Calculated properties

* Sc-Rh-Zn compound Sc6Rh2Zn (Immm): r2SCAN ΔEf -0.56 eV per atom
* Li2SrThF8 (I-4): r2SCAN ΔEf -3.98 eV per atom
* gold antimonide (Au3Sb) (Pmmn): r2SCAN ΔEf 0.07 eV per atom
* Tb-Ni-Ga compound TbNiGa (Pnma): r2SCAN ΔEf -0.67 eV per atom
* manganese indium aluminum sulfide (MnIn2AlS6) (C2/c): r2SCAN ΔEf -0.85 eV per atom
* rubidium nickel oxide (Rb3NiO2) (P4_2/mnm): r2SCAN+rVV10 ΔEf -1.15 eV per atom
* CuPuCl4 (C2/c): r2SCAN+rVV10 ΔEf -1.77 eV per atom
* TlGeCl3 (P2_1/m): r2SCAN+rVV10 ΔEf -1.10 eV per atom